CoFe in No. 221 ([100] tensile deformation with full transverse and shear relaxation) was studied in PBEsol, where its transverse strain ε_[010] under an applied tensile strain of 1% equals -0.4 %, its transverse strain ε_[010] under an applied tensile strain of 2.5% equals -0.9 %, its transverse strain ε_[010] under an applied tensile strain of 5% equals -1.9 %, its transverse strain ε_[010] under an applied tensile strain of 7.5% equals -2.9 %, its transverse strain ε_[010] under an applied tensile strain of 10% equals -3.9 % and its transverse strain ε_[010] under an applied tensile strain of 11.2% equals -4.5 %.
Within r²SCAN, ZrB2 in No. 191 (AlB2-type crystal, [2-1-10] tensile test, cell otherwise free to relax) (remark: past the first instability in r2SCAN) is found to have a transverse strain ε_[0001] under an applied tensile strain of 27.5% of -5.1 %, a transverse strain ε_[0001] under an applied tensile strain of 30% of -5.3 % and a transverse strain ε_[0001] under an applied tensile strain of 32.5% of -5.3 %.
Within r²SCAN, an ordered alloy with Si substituting for 1 of 16 Ru atoms in Ru in No. 194 (P-6m2 Ru15Si cell, zero net charge, [0001] tensile loading, transverse and shear stresses relaxed) (remark: run without spin, though a magnetic state lies lower at the highest stress) is found to have a transverse strain ε_[2-1-10] under an applied tensile strain of 1% of -0.3 %, a transverse strain ε_[2-1-10] under an applied tensile strain of 2.5% of -0.6 %, a transverse strain ε_[2-1-10] under an applied tensile strain of 5% of -1.1 %, a transverse strain ε_[2-1-10] under an applied tensile strain of 7.5% of -1.6 %, a transverse strain ε_[2-1-10] under an applied tensile strain of 8.8% of -1.8 % and a transverse strain ε_[2-1-10] under an applied tensile strain of 10% of -2.0 %.
CaO in No. 225 ([111] tensile deformation with full transverse and shear relaxation) was studied in r²SCAN (remark: past the first instability in r2SCAN), where its ε_trans (⊥ load, ⊥ [1-10]) at ε_axial = +35% equals 0.1 %, its ε_trans (⊥ load, ⊥ [1-10]) at ε_axial = +37.5% equals 0.6 %, its ε_trans (⊥ load, ⊥ [1-10]) at ε_axial = +40% equals 1.1 %, its ε_trans (⊥ load, ⊥ [1-10]) at ε_axial = +42.5% equals 1.7 %, its ε_trans (⊥ load, ⊥ [1-10]) at ε_axial = +45% equals 2.3 % and its ε_trans (⊥ load, ⊥ [1-10]) at ε_axial = +47.5% equals 2.9 %.
Be in No. 194 ([10-10] tensile deformation with full transverse and shear relaxation) was studied in r²SCAN, where its transverse strain ε_[-12-10] under an applied tensile strain of 1% equals -0.1 %, its transverse strain ε_[-12-10] under an applied tensile strain of 2.5% equals -0.2 %, its transverse strain ε_[-12-10] under an applied tensile strain of 5% equals -0.2 %, its transverse strain ε_[-12-10] under an applied tensile strain of 7.5% equals -0.2 %, its transverse strain ε_[-12-10] under an applied tensile strain of 10% equals 0.0 % and its transverse strain ε_[-12-10] under an applied tensile strain of 12.5% equals 0.0 %.
Within r²SCAN, SrF2 in No. 225 (C1 (fluorite) structure, fully relaxed tensile deformation in the [100] direction) (remark: past the first instability in r2SCAN) is found to have a transverse strain ε_[010] under an applied tensile strain of 47.5% of -1.7 %, a transverse strain ε_[010] under an applied tensile strain of 50% of -1.1 %, a transverse strain ε_[010] under an applied tensile strain of 52.5% of -0.5 %, a transverse strain ε_[010] under an applied tensile strain of 55% of 0.2 %, a transverse strain ε_[010] under an applied tensile strain of 57.5% of 0.9 % and a transverse strain ε_[010] under an applied tensile strain of 60% of 1.7 %.
CuAl2 in No. 140 (C16 structure, uniaxial tension along [110], all other stress components relaxed) was studied in r²SCAN (remark: past the first instability in r2SCAN), where its ε_trans (⊥ load, ⊥ [001]) at ε_axial = +5% equals -1.4 %, its ε_trans (⊥ load, ⊥ [001]) at ε_axial = +7.5% equals -2.3 %, its ε_trans (⊥ load, ⊥ [001]) at ε_axial = +10% equals -3.5 % and its ε_trans (⊥ load, ⊥ [001]) at ε_axial = +12.5% equals -4.7 %.
Within r²SCAN, Al3Sc in No. 221 (L1_2 structure, uniaxial tension along [221], all other stress components relaxed) is found to have a transverse strain ε_[1-10] under an applied tensile strain of 15% of -2.0 %, a transverse strain ε_[1-10] under an applied tensile strain of 17.5% of -2.3 %, a transverse strain ε_[1-10] under an applied tensile strain of 20% of -2.5 % and a transverse strain ε_[1-10] under an applied tensile strain of 22.5% of -0.6 %.